Ti3BaO7 (P-1, No. 2) by DFT (r2SCAN) -> formation energy -3.35 eV/atom